We ran DFT-r2SCAN on Ba$_{3}$SrFe$_{2}$Se$_{9}$ (P3m1) (at 3 GPa) (remark: not the ground state) and found that its density of states within about 0.4 eV of the Fermi level is 0.479 states/eV per atom, its largest spin moment on one atom is 3.381 μB and its spin polarisation near the Fermi level is 0.62 %. We ran DFT-PBEsol on TiTaCr (Imma) and found that its volume is 14.9 Å³ per atom. We ran DFT-HSE06 on GaSb$_{2}$Se (R3m) (remark: doubtful: it includes the strain energy of another functional's geometry) and found that its energy relative to the C2/m structure is 103.1 meV/atom. When C$_{4}$Br$_{2}$F$_{6}$Te (C2/c) (on the lattice of C4Cl2F6Te) is calculated with r2SCAN+D4, the mean electron mass is 3.41 electron masses. We ran DFT-PBEsol on RhCo$_{3}$Ag$_{3}$Cu (P$\bar{4}$m2) (-2.25% biaxial strain in the (110) plane, other dimensions held) and found that its theoretical band gap is 0.00 eV. We ran N12 on NbTe4 (P4/mcc) (+1.5% biaxial strain in the (100) plane) and found that its energy relative to the unstrained cell is 2.640 meV/atom and its mean in-plane stress, positive in tension is 1.271 GPa. When C$_{20}$H$_{18}$ (C2) (+2.4% biaxial strain in the (001) plane) is calculated with HSE06+D3, the theoretical band gap is 3.97 eV. We ran rVV10 on ZnCoSe$_{2}$ (P$\bar{4}$m2) (remark: not the ground state) and found that its lowest optical phonon at the zone centre (negative if imaginary) is 68.12 cm⁻¹.